Calculated properties

Q: What does r²SCAN+rVV10 give for TaO2I (space group Cmcm)?
A: The E_form is -2.37 eV atom⁻¹.

Task: estimate the r²SCAN+rVV10 result for a neutral aluminum monovacancy in AlCd2AgSe4 (space group I-42m) (Al-rich limit).
Answer: defect formation energy without geometry optimisation 5.70 eV and total magnetic moment change ΔM 1 μB

Q: What does r2SCAN give for AgScS2O8(110) surface (space group C2/m) (terminated by O over S and O)?
A: The height of occupied surface states above the valence-band maximum (VBM) is 0.42 eV and the azimuthally averaged tensile surface stress is 0.1 N/m.

Task: estimate the r2SCAN result for Y6P5Se(010) surface (space group C2/m) (terminated by Y2PSe over Y2P2 and, on the other side, terminated by Y2P2 over Y2P2).
Answer: average surface energy 1.47 J m⁻² and directionally averaged mean tensile surface stress f 1.0 N/m

Task: estimate the r²SCAN with HSE06 band edges result for Mn on Nd's site in NdBi2O4Br (space group P4/mmm) (remark: further charges may be stable).
Answer: number of unpaired electrons outside 4f shells in charge state +3 1 and number of unpaired electrons outside 4f shells in charge state 0 4

Q: What does r2SCAN give for the (10-10) surface of Zr6SiSb2 (space group P-62m) (ending in Zr over Sb)?
A: The work function φ is 3.75 eV.

Q: What does r2SCAN give for NiSi64(100) surface (space group P-43m) (terminated by 8 Si over NiSi8, from the bulk band edges)?
A: The E_vac − E_VBM is 4.80 eV.

Q: What does r2SCAN give for cubic double perovskite ReMgBa2O6(111) surface (terminated by half a plane of Mg over BaO3)?
A: The E_surf is 1.15 J m⁻².

Task: estimate the r²SCAN+rVV10 with HSE06 band edges result for antimony-site oxygen in AlGa2Sb3 (space group I-4m2) (Wyck. 4f, x/a = 0, y/b = 0.5, z/c = 0.58).
Answer: (2-/3-) charge transition level above the VBM 1.07 eV and (2-/3-) charge transition level below the CBM 0.11 eV

Task: estimate the r2SCAN result for Ga7AlO12 (space group P-1).
Answer: average volume per atom 10.3 Å³ per atom

Q: What does HSE06 give for the (001) surface of BaAs2 (space group Pc) (ending in BaAs over As, from the bulk band edges)?
A: The E_vac − E_VBM is 4.19 eV.

Task: estimate the r2SCAN result for CrLa2O6(310) surface (space group C2/c) (terminated by O over 4 O, from the bulk band edges).
Answer: E_vac − E_VBM 6.76 eV

Q: What does DD-RSH-CAM give for a selenium-on-sulfur antisite in ZnMg2Se2S (space group Cmc2_1)?
A: The (+/0) charge transition level above the VBM is 0.09 eV and the (+/0) charge transition level below the CBM is 4.30 eV.

Task: estimate the HSE06 result for Ga vacancy in GaAlP2 (space group R3m) (remark: further charges may be stable).
Answer: (2-/3-) charge transition level above the VBM 1.48 eV and (2-/3-) charge transition level below the CBM 0.78 eV

Task: estimate the r²SCAN+rVV10 with HSE06 band edges result for zinc-site tantalum in ZnTe (space group F-43m).
Answer: free-to-bound emission linewidth at 300 K (hole capture in charge state 0) 0.26 eV

Q: What does r2SCAN give for the (10-11) surface of Li3Ga2 (space group R-3m) (ending in Li over Ga, Li and Ga)?
A: The E_surf is 0.76 J m⁻².